Calculated properties

compound  symmetry  method  density of states within about 0.2 eV of the Fermi energy [states/eV per atom]  spin polarization P close to the Fermi level [%]  maximum atom-resolved spin moment [μB]
ErTeF  P4/nmm, No. 129  WC  5.905  -91.85  2.516